Task: estimate the DFT (PBEsol) result for neutral V_Zr in a sheet of ZrHfSe4 (24-atom cell) (remark: doubtful: the moment doesn't fit the electron count, so bands are partly filled on this k-mesh).
Answer: net magnetic moment of the simulation cell (spin only) 1.5 Bohr magnetons and maximum local spin moment 0.235 Bohr magnetons

Q: What does DFT (PBEsol) give for neutral V_Ga (site 1 of 2) in AlGa2ScO6 in Cm (30-atom cell) (remark: doubtful)?
A: The net magnetic moment of the simulation cell (spin only) is 2.997 Bohr magnetons and the maximum local spin moment is 0.607 Bohr magnetons.

Q: What does DFT (PBEsol) give for neutral V_As in Al2PAs in P-4m2 (32-atom cell)?
A: The net magnetic moment of the simulation cell (spin only) is 0.925 Bohr magnetons and the maximum local spin moment is 0.034 Bohr magnetons.

Q: What does PBE+D3(BJ) give for Ba_Na in Al2LiNaO4 in C2/m (1 in 4) (remark: doubtful)?
A: The net magnetic moment of the simulation cell (spin only) is 0.278 Bohr magnetons and the maximum local spin moment is 0.037 Bohr magnetons.

Q: What does DFT (r2SCAN) give for O_F in α-quartz-type beryllium difluoride (16.7% O)?
A: The net magnetic moment of the simulation cell (spin only) is 1 Bohr magnetons and the maximum local spin moment is 0.748 Bohr magnetons.

Task: estimate the DFT (PBE) result for neutral Li_As in BiLi2AsO6 in R3 (40-atom cell).
Answer: net magnetic moment of the simulation cell (spin only) 4 Bohr magnetons and maximum local spin moment 0.549 Bohr magnetons

Q: What does vdW-DF2 give for Mg substituting for Ga in InGaSe2 in P-6m2 (1 in 8) (remark: doubtful)?
A: The net magnetic moment of the simulation cell (spin only) is 0.000 Bohr magnetons and the maximum local spin moment is 0.000 Bohr magnetons.

Q: What does PBE+D3(BJ) give for Fe_Ga (next to 1 In and 3 Se) in Ga3InSe2S2 in P3m1 (1 in 12) (remark: doubtful: the moment doesn't fit the electron count, so bands are partly filled on this k-mesh)?
A: The net magnetic moment of the simulation cell (spin only) is 4.281 Bohr magnetons and the maximum local spin moment is 3.168 Bohr magnetons.

Task: estimate the DFT (LDA) result for Zn substituting for Ga in Sc2InGaO6 in R3 (1 in 4).
Answer: net magnetic moment of the simulation cell (spin only) 1 Bohr magnetons and maximum local spin moment 0.116 Bohr magnetons

Q: What does DFT (PBE) give for a neutral Pb vacancy (site 2 of 3) in Pb5S4Te in C2/m (30-atom cell)?
A: The net magnetic moment of the simulation cell (spin only) is 0.001 Bohr magnetons and the maximum local spin moment is 0.000 Bohr magnetons.

Task: estimate the DFT (PBE) result for C_N (site 2 of 6) in AlScGa4N6 in Cm (1 in 18).
Answer: net magnetic moment of the simulation cell (spin only) 1 Bohr magnetons and maximum local spin moment 0.416 Bohr magnetons

Q: What does DFT (r2SCAN) give for Cu_Mg in α-magnesium dihydride in P4_2/mnm (1 in 16)?
A: The net magnetic moment of the simulation cell (spin only) is 0.999 Bohr magnetons and the maximum local spin moment is 0.420 Bohr magnetons.